According to DFT (r2SCAN), a (11$\bar{2}$0)-oriented surface of H6 Ir1 Li1 Rb2 (#164) (5.9 Å film) has a CBM depth below vacuum of 1.1 eV.
At the DFT (LDA) level, a (0 0 1)-oriented surface of Au1 Cs1 Se2 Te1 (#15) (14.5 Å film) shows a CBM depth below vacuum of 3.6 eV.
According to DFT (LDA), a sheet of ZrS$_{2}$ (zirconium disulphide) (#166) (3 layers) has a CBM depth below vacuum of 5.8 eV.
According to hybrid DFT (HSE06), a (11$\bar{2}$0)-oriented surface of Cd1 S2 Te1 Zn2 (#156) (6.1 Å film) has a CBM depth below vacuum of 3.5 eV.